{"compound": "Ge6 Ru7 Sc4", "space_group": "Im-3m", "method": "r2SCAN+SOC", "average DOS within approximately ±0.4 eV of the Fermi level [states/eV per atom]": 0.706}
{"compound": "Mo7 V1", "space_group": "P4/mmm", "system": "point defect Ta_V, 1 out of 4", "method": "vdW-DF3-opt1", "average DOS within approximately ±0.4 eV of the Fermi level [states/eV per atom]": 0.579}
{"compound": "C2 Mo2 Nb1 Ta1", "space_group": "P3m1", "method": "DFT-r2SCAN", "average DOS within approximately ±0.4 eV of the Fermi level [states/eV per atom]": 0.370}
{"compound": "Y3SeS2", "space_group": "P-3m1", "method": "DFT-PBEsol", "average DOS within approximately ±0.4 eV of the Fermi level [states/eV per atom]": 0.465}
{"compound": "Ba1 Mg6 Zn4", "space_group": "P-6m2", "method": "rVV10", "average DOS within approximately ±0.4 eV of the Fermi level [states/eV per atom]": 0.419}
{"compound": "Ga8 Ru3 Y3", "space_group": "C2/m", "method": "mTASK", "average DOS within approximately ±0.4 eV of the Fermi level [states/eV per atom]": 0.441}
{"compound": "C5 V2 Zr3", "space_group": "R-3m", "system": "point defect Hf_Zr (site 2 of 2), 1 out of 12", "method": "HSE12s", "remark": "doubtful: the cells may differ in a second way, such as a distortion that only some of them made, so their differences needn't come from the stated change", "average DOS within approximately ±0.4 eV of the Fermi level [states/eV per atom]": 0.156}
{"compound": "Pt2CuAl", "space_group": "P4/mmm", "system": "Sn substituting for Cu, 1 in 8", "method": "DFT-PBEsol", "average DOS within approximately ±0.4 eV of the Fermi level [states/eV per atom]": 0.236}
{"compound": "Al1 C4 Ru1 Ti6", "space_group": "P-6m2", "system": "neutral point defect Ru_Ti (site 1 of 3), simulation box of 48 atoms", "method": "DFT-PBEsol", "average DOS within approximately ±0.4 eV of the Fermi level [states/eV per atom]": 0.405}
{"compound": "Nb1 S1", "space_group": "P3m1", "system": "point defect Sn_Nb, 1 out of 18", "method": "DFT-PBEsol", "average DOS within approximately ±0.4 eV of the Fermi level [states/eV per atom]": 0.605}
{"compound": "Au2 Co1 Sc3", "space_group": "P4/mmm", "system": "point defect Zn_Au, dopant: Zn, 5.56%", "method": "N12", "average DOS within approximately ±0.4 eV of the Fermi level [states/eV per atom]": 0.824, "spin polarisation in the vicinity of the Fermi level [%]": 2.60, "largest local spin magnetic moment μ_spin [μ_B]": 0.609}
{"compound": "Ba3 In4 Ir4", "space_group": "I-42m", "system": "neutral point defect Ir_In, simulation box of 33 atoms", "method": "DFT-HSE06", "average DOS within approximately ±0.4 eV of the Fermi level [states/eV per atom]": 0.549}